Simulation summary

| formula | symmetry | functional | remark | E_form [eV atom⁻¹] |
|---|---|---|---|---|
| Ta₂CrRu | Fm-3m | rSCAN | - | -0.26 |
| ordered Mg₃In₀.₅Al₀.₅ | P4/mmm | HSE06 | doubtful: it includes the strain energy of another functional's geometry | -0.05 |
| Zn₃Al₃Si₂TaO₁₄ | P321 | HSE06 | - | -2.56 |
| ordered AlTa₀.₇₅Nb₀.₂₅O₄ | C2 | MACE-MPA-0 (machine-learned potential) | - | -3.02 |